Q: What does r2SCAN on HSE06 geometries give for Au on Hf's site in HfZrO4 in Pc (polar orthorhombic phase, Hf and Zr in alternate (001) planes, charge -2, spin 1/2, about C1 symmetry, nucleus: Hf with 7 O at 2.05 to 2.26 Å, 3.68 Å from the atom with the most spin) (remark: hardly checked against measurements for such a metal; the isotropic part lacks core polarization)?
A: The isotropic ¹⁷⁷Hf hyperfine coupling a is 1.48 MHz and the axial ¹⁷⁷Hf hyperfine coupling b (A∥ = a + 2b) is 0.56 MHz.

Task: estimate the ωB97X-D3(BJ) result for the transition state of the gas-phase silylation Ru(CH2CHCH2)2(cod) + SiH4 → Ru(CH2CHCH2)(SiH3)(cod) + CH3CHCH2 (singlet path; cod: 1,5-cyclooctadiene).
Answer: magnitude of the imaginary frequency 547 cm-1, Ru-H distance (additional bond between the two reactants) 1.60 Å, Ru-H Mayer bond order (additional bond between the two reactants) 0.41, C-Si distance (additional bond between the two reactants) 2.80 Å, C-Si Mayer bond order (additional bond between the two reactants) 0.12 and total Hirshfeld charge on the first reactant's atoms 0.12 e

Q: What does r²SCAN give for a chromium dopant on an aluminum site (Cr<sub>Al</sub>) in Mo<sub>3</sub>Al in No. 223 (rich limits set by the pure elements or spontaneous vacancies, ignoring other compounds) (remark: not checked against measurements)?
A: The solution energy (Mo-rich, Cr from bulk Cr) is 0.93 eV and the solution energy (Al-rich, Cr from bulk Cr) is 1.95 eV.

Task: estimate the rev-vdW-DF2 on r2SCAN+rVV10 geometries result for the reaction Si-O + HBr → Si-Br + H-O of one molecule with one Si-O bond in a-Hf<sub>2</sub>Si<sub>2</sub>O<sub>5</sub>N<sub>2</sub> (at one 1.59 Å bond picked as typical, with the attacked Si bonded to 4 O, and the leaving O to 1 Si and 1 Hf at an angle of 129° to the bond) (remark: the same calculation in r2SCAN+rVV10 missed its lab check on reaction energies; a learned potential made the glass; other bonds change too; the search is unsure in glasses with a metal; the molecule splits at another bond first; the attacked bond doesn't fully break).
Answer: reaction energy (from the free gas and the empty glass, negative if favourable) 0.73 eV